Computed values

aminated (001)-oriented monoclinic HfO2 with surface densities of 3.8 nm⁻² for bridging NH2 and 3.8 nm⁻² for bridging OH, surface Hf atom (bonded to 6 O; 1.7 Å below the adsorbate-free surface's top heavy atom) beside intact adsorbed hexafluoroacetylacetone (enol), coverage 0.95 × 10¹⁴ cm⁻² by PBEsol ΔSCF on r2SCAN+rVV10 geometries (remark: its lab check passed, but had no case like this; the surface is metastable, as it has a lower form; at best metastable, as a reacted form is lower; a bond of the surface opens; less sure for a transition metal in a compound) → hafnium 4f7/2 core-electron binding energy shift (ΔCEBE) from the same level in the substrate 0.05 eV